DFT results

Within DFT-r2SCAN, a (100)-oriented surface of Pt8Ga (I4/mmm) (film thickness 8.3 Å) is found to have an average nearest-neighbour interatomic distance of 2.655 Å, a slab thickness between the outermost nuclei of 6.769 Å and a separation of the closest pair of atoms of 2.593 Å.
A (11-20)-oriented surface of PtAg2Cu3 (R3m) (film thickness 6.8 Å) was studied in DFT-r2SCAN, where its average DOS within approximately ±0.2 eV of the Fermi level equals 0.365 states/eV per atom.
Within DFT-HSE06, a neutral Ti vacancy in ScTi2Al4 (I4/mmm) (28-atom cell, from the pure elements) (remark: doubtful: it includes the strain energy of another functional's geometry) is found to have a defect formation enthalpy ΔH_f of 2.42 eV.
AgInSnTe4 (I-4) was studied in DFT-HSE06, where its calculated width of the largest electronic gap close to E_F equals 1.425 eV and its calculated HOMO-LUMO energy gap ΔE_HL equals 1.425 eV.